Simulation summary

With DD-r2SCAN, we obtain for a Hf–F defect pair (Hf$_\text{In}$–F$_\text{i}$) in InGaZnO$_4$ (P2/m) (with its cations ordered, on the In site with 6 O neighbours at a mean 2.19 Å, net spin 1 μB at charge +1 and 0 μB at charge 0, in a metastable form at charge +1) (remark: such values missed their lab check) a Franck–Condon relaxation energy in charge state 0 after a vertical transition from charge state +1 of 2.09 eV. Calculations on atomic S on the Al-terminated Al3Ti(110) surface (1.4 S atoms/nm², most stable site) with RPBE on rescaled rev-vdW-DF2 geometries (remark: the same calculation in rev-vdW-DF2 missed its lab check on pure metals) yield an E$_{ads}$(S) vs. H$_2$S(g) − H$_2$(g) (exothermic if < 0) of -1.69 eV. With ωB97X-D3(BJ), we obtain for the reactant complex of the gas-phase protolysis V(N(CH3)2)4 + CH3OH → V(N(CH3)2)3(CH3O) + HN(CH3)2 (doublet) a relative entropy at 298 K and 1 bar (vs. separated reactants) of -136.7 J/(mol K), a Hirshfeld group charge Q of the atoms originating from the first reactant of 0.08 e and a N$_α$ − N$_β$ on the first reactant fragment of 1.00. With GGA-PBEsol, we obtain for a 4-atom Mo cluster on monolayer 1T-SnS2 (lowest form found, unreacted with the surface) (remark: the same calculation in r2SCAN+rVV10 missed its lab check; rests on an intact structure that is metastable against reacting with the surface; a cluster reacted with the surface in this method; the flat form isn't level) an average adatom–adatom binding energy per atom of the cluster, isolated-adatom reference (positive = attractive) of -0.45 eV. Calculations on the reaction Al(NMe2)2* + F* + HNMe2(g) → Al(NMe2)3* + HF(g) at a top Al atom (originally bonded to 5 F) on α-AlF3(11-20) (1.39 nm² cell) with rev-vdW-DF2//r2SCAN+rVV10 (remark: not checked against measurements; a state may be metastable) yield a reaction energy of the ligand's uptake of 2.13 eV. Calculations on the reaction O-H* + Sn(NMe2)4 → O-Sn(NMe2)3* + HNMe2 (first ligand exchange) on β-Ga$_2$O$_3$(010) carrying OH groups at 5.8 per nm² terminal and 5.8 per nm² bridging (1.37 nm² cell) with rev-vdW-DF2//r2SCAN+rVV10 (remark: r2SCAN+rVV10 missed its lab check on barriers; a lower path may exist; the path ends above the lowest product, and the step's own rise may be far lower) yield an overall ΔE‡ including the desorption step (greatest rise from any state to any that follows it) of 0.53 eV. With PBEsol + Landauer transport, we obtain for a symmetric Σ7 (321)[$\bar{1}$11] tilt grain boundary in NiAl (CsCl structure) decorated with P on Ni sites (3.26 solute atoms per nm²) (remark: the same calculation in r2SCAN missed its lab check on pure metals' clean boundaries; the solute changed the boundary's structure; may not be converged) an excess specific resistance relative to the clean boundary of 0.439 fΩ m², a resistance–area product (RA) of 1.15 fΩ m², a mean reflection coefficient for electrons of 54.6 % and an area-normalised Landauer conductance, G/A of 0.4760 ×10¹⁵ S/m². With r2SCAN ΔSCF on HSE06+D3(BJ) geometries, we obtain for a Hf atom (bonded to 5 O at 1.97 to 2.11 Å; 3.2 Å from the defect's centre; 2.1 Å into the amorphous HfO2 from the interface) at an O dangling bond (backed by one Hf) (charge +1; 2.5 Å into the amorphous HfO2 from the interface) in a stack of monolayer WS$_2$ capped with amorphous HfO$_2$ (remark: atoms' shifts narrowly missed their lab check; one small model of the interface; atoms move off their sites; the frozen core made Hf's shifts 21% too large in test molecules) a defect-induced shift in the Hf 4f binding energy of the same atom of 0.07 eV. With r2SCAN+rVV10, we obtain for the etch step Cl(g) → Cl (on its neighbour Si), with none of the surface's bonds parted (the first reaction of Cl• near the C-Si back bond of (*Si)2(*SiCl)CCl; C in place of the reacting Si atom) on mono-Cl-terminated Si(100)-(2×1) (one Cl bonded to each dimer atom) (1.18 nm² cell) (remark: without the halogen atom's spin-orbit coupling) a change in zero-point energy on adsorption, before reaction of 0.01 eV. With optB88-vdW//rev-vdW-DF2, we obtain for the Si$_2$H$_6$* → 2SiH$_3$* step on Si-terminated TaSi$_2$(10$\bar{1}$2) + 6.5 I/nm² (1.53 nm² cell) (remark: the same calculation in rev-vdW-DF2 missed its lab check on clean surfaces' barriers; the surface itself rearranges; an adsorbed state may be short-lived; the layer rearranges into a higher form than its reference, and a lower one may exist; the search may have missed a lower arrangement of the layer; no saddle, and the path may rise further) an energy barrier of the proposed pathway from the adsorbed reactant of 1.87 eV. Calculations on a (001)-oriented tetragonal PbZr$_{0.5}$Ti$_{0.5}$O$_3$ film (P4mm) sandwiched between shorted oxygen-terminated IrO$_2$(101) electrodes (11 cation planes thick, ending in PbO, ordered alloy, rutile IrO2 strained to fit the film, single domain) with LDA on r2SCAN+rVV10 geometries (remark: not checked against measurements; the electrode is strained by up to 5.9%; an interface reacted) yield a through-thickness electric field in the film (positive along P, negative against it) of -2.0 MV/cm. Calculations on the gas-phase oxidative addition Ru(CO)4 + HF → RuHF(CO)4 with transition-state theory with Eckart tunneling on PBE0-D3(BJ)//ωB97X-D3(BJ) (remark: the same calculation in ωB97M-V missed its lab check on rates; may be far slower at low pressure) yield a log10 k$_{HPL}$ at 100 °C (k in cm³/molecule/s) of -23.1, a log10 k$_{HPL}$ at 200 °C (k in cm³/molecule/s) of -21.0, a log10 k$_{HPL}$ at 300 °C (k in cm³/molecule/s) of -19.6 and a log10 k$_{HPL}$ at 400 °C (k in cm³/molecule/s) of -18.6.